{"compound": "HgGaTeI", "space_group": "P3m1, trigonal", "method": "r2SCAN+rVV10", "volume per atom [Å³/atom]": 33}
{"compound": "Na2ZrTeO6", "space_group": "R-3, rhombohedral", "system": "(11-20) surface plane, 5.5 Å film", "method": "HSE06", "remark": "doubtful: two programs disagree under PBEsol", "shortest interatomic distance [Å]": 1.826}
{"compound": "Sm2CN2O2", "space_group": "P-3m1", "system": "(11-20) surface, 9.5 Å film", "method": "GGA-PBEsol", "remark": "doubtful", "surface energy γ [J m-2]": 0.9}
{"compound": "VNi", "space_group": "P4/nmm, tetragonal", "system": "neutral Ni-on-vanadium antisite defect, 32-atom cell, Ni-rich", "method": "r2SCAN+rVV10", "formation energy E_f [eV]": 0.5}
{"compound": "Y2FeCo3", "space_group": "P63/mmc", "system": "(10-10) surface, 13.2 Å film", "method": "HISS", "remark": "doubtful: the cells may be in different spin or electronic states, so their differences needn't come from the stated change", "magnetic moment [μB per atom]": 1.1}
{"compound": "YTaAl", "space_group": "P4/nmm", "system": "(100) surface, 10.1 Å film", "method": "HSE12", "near-Fermi-level density of states (DOS, window half-width ≈ 0.2 eV) [states/eV per atom]": 0.643}
{"compound": "B2 PdCu", "space_group": "Pm-3m, cubic", "method": "r2SCAN+SOC", "near-Fermi-level density of states (DOS, window half-width ≈ 0.4 eV) [states/eV per atom]": 0.966}
{"compound": "ordered PbS0.5Se0.25Te0.25", "space_group": "C2/m, monoclinic", "method": "GGA-PBEsol", "volume per atom [Å³/atom]": 28}
{"compound": "Zr2S3", "space_group": "C2/m, monoclinic", "system": "(010) surface plane, 10.7 Å film", "method": "r²SCAN", "mean NN distance [Å]": 2.513, "extent of the slab's atomic coordinates along the surface normal [Å]": 9.191, "shortest interatomic distance [Å]": 2.450}
{"compound": "IrRh2In4", "system": "(10-11) thin film, about 8 Å thick (on the ordered crystal's own axes), with Pb for the outermost In", "method": "HSE06", "work function φ [eV]": 4.2}
{"compound": "Sc3TiN4", "space_group": "Cmmm", "system": "neutral Sc vacancy (site 1 of 2), 32-atom cell", "method": "LDA", "near-Fermi-level density of states (DOS, window half-width ≈ 0.4 eV) [states/eV per atom]": 0.108}
{"compound": "La3Cu", "space_group": "P4/mmm, tetragonal", "system": "(110) surface plane, 5.1 Å film", "method": "HSE06", "remark": "doubtful: it includes the strain energy of another functional's geometry", "surface energy γ [J m-2]": 0.7}
{"compound": "Ga4SiO8", "space_group": "C2/m", "system": "(001) surface, 15.1 Å film", "method": "r2SCAN+D4", "electron affinity (EA) [eV]": 5.1}
{"compound": "Ag7In3", "space_group": "C2/m", "system": "(110) surface, 8.1 Å film", "method": "WC", "calculated energy band gap [eV]": 0.0}
{"compound": "Fe5Ir4", "space_group": "I4/mmm, tetragonal", "system": "(110) surface plane, 11.0 Å film", "method": "r²SCAN", "work function φ [eV]": 4.8}
{"compound": "ordered Zn0.8Cd0.2S0.8Se0.2", "space_group": "I-4, tetragonal", "method": "GGA-PBEsol", "E_mix (ref. Cd5S4Se and Zn5S4Se, both I-4) [meV per atom]": 4.177, "hole effective mass (harmonic mean over directions) [m0]": 0.314}